Computed values

trigonal ZnPdTeO6 [P-31c] | r2SCAN | bulk modulus: 148 GPa
Cs6K7 [P63/mmc] | r2SCAN | average QTAIM atomic volume of Cs: 85.9 Å3 | average QTAIM atomic volume of K: 100.0 Å3
tetragonal MgZrPt2Bi2 [I-42d] | HSE06 | theoretical band gap Eg: 0.00 eV
monoclinic Ba2UTiS6 [C2/m] | r²SCAN+rVV10 | resistivity × MFP, worst axis: 154 ×10⁻¹⁶ Ω m² | transport spin polarisation: 100 %
Cs4PuF7 [C2/m] | r²SCAN+U | enthalpy of formation: -3.27 eV atom⁻¹
monoclinic PtSeS [P21/m] | r²SCAN+rVV10 | elastic tensor component C11: 23.0 GPa | elastic tensor component C12: 27.4 GPa | elastic tensor component C13: 27.4 GPa | elastic tensor component C22: 189 GPa | elastic tensor component C23: 59.0 GPa | elastic tensor component C33: 191 GPa
Ca5Mg2In [Pbam] | r2SCAN | theoretical band gap Eg: 0.00 eV
NaV3Cl8 [R-3m] | r²SCAN+U+rVV10 | electric field gradient Vzz at Na: 0.27 ×10²¹ V/m² | (Vxx − Vyy)/Vzz at the Na site: 0.00 | magnitude of the Na quadrupole coupling constant: 0.686 MHz | frequency of the uppermost Na NQR line: 0.343 MHz | electric field gradient Vzz at V: -1.54 ×10²¹ V/m² | (Vxx − Vyy)/Vzz at the V site: 0.47